First-principles data

formula  system  theory  remark  ¹⁷O C_Q [MHz]
amorphous InGaZnO4 of low density (5.24 g/cm³)  O atom (bonded to 2 Ga and 1 Zn at 1.83 to 2.03 Å), defect-free, quenched sample 4  r2SCAN with semicore states  such values missed their lab check; a learned potential made the glass; the sign means little, as η is near 1  -4.07